According to DFT-r2SCAN, NaLi2AsO4 in Pmn21 has an average net Bader charge per Na atom of 0.88 e, an average net Bader charge per Li atom of 0.90 e, an average net Bader charge per As atom of 2.80 e and an average net Bader charge per O atom of -1.37 e. At the DFT-r2SCAN level, Cu5Zn4Al in #123 shows an average net Bader charge per Cu atom of -0.44 e, an average net Bader charge per Zn atom of 0.17 e and an average net Bader charge per Al atom of 1.52 e. At the DFT-r2SCAN level, Sr2MgAg3Ge4 in #115 shows an average net Bader charge per Sr atom of 1.41 e, an average net Bader charge per Mg atom of 1.53 e, an average net Bader charge per Ag atom of -0.51 e and an average net Bader charge per Ge atom of -0.71 e. According to DFT-r2SCAN, Y3Rh9Si2Sb3 in #189 has an average net Bader charge per Y atom of 1.75 e, an average net Bader charge per Rh atom of -0.80 e, an average net Bader charge per Si atom of 0.55 e and an average net Bader charge per Sb atom of 0.28 e. At the r2SCAN+rVV10 level, C8H7BrClNO in #14 shows an average net Bader charge per C atom of 0.24 e, an average net Bader charge per H atom of 0.15 e, an average net Bader charge per O atom of -1.26 e, an average net Bader charge per N atom of -1.34 e, an average net Bader charge per Br atom of -0.13 e and an average net Bader charge per Cl atom of -0.24 e. At the DFT-r2SCAN level, Ba12Cl5F19 in #189 shows an average net Bader charge per Ba atom of 1.69 e, an average net Bader charge per Cl atom of -0.82 e and an average net Bader charge per F atom of -0.85 e. At the DFT-r2SCAN level, HfZr2NiPd3As4 in #6 shows an average net Bader charge per Hf atom of 1.69 e, an average net Bader charge per Zr atom of 1.69 e, an average net Bader charge per Ni atom of -0.17 e, an average net Bader charge per Pd atom of -0.47 e and an average net Bader charge per As atom of -0.87 e. At the DFT-r2SCAN level, L12 MnPt3 in Pm-3m shows an average net Bader charge per Mn atom of 1.12 e and an average net Bader charge per Pt atom of -0.37 e. According to DFT-r2SCAN, VNi3Rh in #8 has an average net Bader charge per V atom of 1.19 e, an average net Bader charge per Ni atom of -0.18 e and an average net Bader charge per Rh atom of -0.64 e. At the DFT-r2SCAN level, Ca2Mg(BO3)2 in #12 shows an average net Bader charge per Ca atom of 1.62 e, an average net Bader charge per Mg atom of 1.77 e, an average net Bader charge per B atom of 2.40 e and an average net Bader charge per O atom of -1.64 e. At the DFT-r2SCAN level, Sr4Ru4O11 in #1 shows an average net Bader charge per Sr atom of 1.62 e, an average net Bader charge per Ru atom of 1.59 e and an average net Bader charge per O atom of -1.16 e. According to DFT-r2SCAN, PtAu2Zn in P4/mmm has an average net Bader charge per Pt atom of -0.36 e, an average net Bader charge per Au atom of -0.19 e and an average net Bader charge per Zn atom of 0.75 e. At the DFT-r2SCAN level, MnZnGa2 in #123 shows an average net Bader charge per Mn atom of 0.49 e, an average net Bader charge per Zn atom of -0.05 e and an average net Bader charge per Ga atom of -0.22 e. According to DFT-r2SCAN, CoRhPt in #12 has an average net Bader charge per Co atom of 0.52 e, an average net Bader charge per Rh atom of -0.10 e and an average net Bader charge per Pt atom of -0.42 e. According to DFT-r2SCAN, Ca2RhN2 in #12 has an average net Bader charge per Ca atom of 1.43 e, an average net Bader charge per Rh atom of 0.08 e and an average net Bader charge per N atom of -1.47 e. According to DFT-r2SCAN, Zr3Mn2Rh in #123 has an average net Bader charge per Zr atom of 1.14 e, an average net Bader charge per Mn atom of -0.89 e and an average net Bader charge per Rh atom of -1.64 e. At the r2SCAN+U level, Na9FeMo6O24 in R-3 shows an average net Bader charge per Na atom of 0.90 e, an average net Bader charge per Fe atom of 2.02 e, an average net Bader charge per Mo atom of 2.74 e and an average net Bader charge per O atom of -1.11 e. At the DFT-r2SCAN level, Ba2CuAu3 in #69 shows an average net Bader charge per Ba atom of 1.34 e, an average net Bader charge per Cu atom of -0.18 e and an average net Bader charge per Au atom of -0.83 e. According to r2SCAN+U, Rb3NpF8 in #139 has an average net Bader charge per Rb atom of 0.92 e, an average net Bader charge per Np atom of 3.08 e and an average net Bader charge per F atom of -0.73 e. At the r2SCAN+rVV10 level, C2H6F3NOSi in #14 shows an average net Bader charge per N atom of -0.83 e, an average net Bader charge per H atom of 0.07 e, an average net Bader charge per Si atom of 3.37 e, an average net Bader charge per C atom of 0.31 e, an average net Bader charge per O atom of -0.99 e and an average net Bader charge per F atom of -0.87 e. According to DFT-r2SCAN, CeNiAl in #189 has an average net Bader charge per Ce atom of 1.17 e, an average net Bader charge per Ni atom of -1.75 e and an average net Bader charge per Al atom of 0.58 e. According to DFT-r2SCAN, Rb4NaCd3F12 in #229 has an average net Bader charge per Rb atom of 0.91 e, an average net Bader charge per Na atom of 0.90 e, an average net Bader charge per Cd atom of 1.55 e and an average net Bader charge per F atom of -0.77 e. According to r2SCAN+rVV10, C17H18O4S in #4 has an average net Bader charge per C atom of 0.02 e, an average net Bader charge per H atom of 0.09 e, an average net Bader charge per O atom of -1.28 e and an average net Bader charge per S atom of 3.24 e. At the r2SCAN+rVV10 level, C12H16B2Mg in #14 shows an average net Bader charge per Mg atom of 1.71 e, an average net Bader charge per B atom of 1.97 e, an average net Bader charge per C atom of -0.51 e and an average net Bader charge per H atom of 0.03 e. At the r2SCAN+rVV10 level, C16H19BrO3 in P-1 shows an average net Bader charge per C atom of 0.19 e, an average net Bader charge per H atom of 0.03 e, an average net Bader charge per O atom of -1.17 e and an average net Bader charge per Br atom of -0.08 e. At the DFT-r2SCAN level, SrTi(BO3)2 in #148 shows an average net Bader charge per Sr atom of 1.70 e, an average net Bader charge per Ti atom of 2.44 e, an average net Bader charge per B atom of 2.42 e and an average net Bader charge per O atom of -1.50 e. According to r2SCAN+rVV10, C11H13Cl2N3O8 in P21 has an average net Bader charge per C atom of 0.27 e, an average net Bader charge per H atom of 0.22 e, an average net Bader charge per O atom of -1.05 e, an average net Bader charge per N atom of -1.34 e and an average net Bader charge per Cl atom of 3.30 e. According to r2SCAN+rVV10, BaAg2Bi2 in #129 has an average net Bader charge per Ba atom of 1.31 e, an average net Bader charge per Ag atom of -0.27 e and an average net Bader charge per Bi atom of -0.39 e. According to DFT-r2SCAN, Ca3RhSn3 in #12 has an average net Bader charge per Ca atom of 1.37 e, an average net Bader charge per Rh atom of -1.26 e and an average net Bader charge per Sn atom of -0.95 e. According to r2SCAN+U, Na3FeB4O9 in #11 has an average net Bader charge per Na atom of 0.89 e, an average net Bader charge per Fe atom of 1.86 e, an average net Bader charge per B atom of 2.42 e and an average net Bader charge per O atom of -1.58 e. According to DFT-r2SCAN, Ca2YZn4Si4 in #71 has an average net Bader charge per Ca atom of 1.39 e, an average net Bader charge per Y atom of 1.66 e, an average net Bader charge per Zn atom of -0.21 e and an average net Bader charge per Si atom of -0.90 e. According to DFT-r2SCAN, Mn4Ni15Ga in #123 has an average net Bader charge per Mn atom of 0.68 e, an average net Bader charge per Ni atom of -0.21 e and an average net Bader charge per Ga atom of 0.44 e.